Calculated properties

rigid-ion Morse (force field) gives Zn2ScAl3O8 in R-3m (+1.6% biaxial strain in the (0001) plane) a V/N of 10 Å^3/atom. DFT-LDA gives C1b NiMnSb a density of states within about 0.2 eV of the Fermi energy of 0.266 states/eV per atom, a Fermi-surface average of vF of 7.583 10⁵ m/s, a degree of spin polarisation around EF of 82.44 % and a largest atomic spin magnetic moment of 3.530 Bohr magnetons. As measured, it has an ordered moment of 3.85 μB (half-Heusler, for Mn, spin moment only, XMCD sum rules).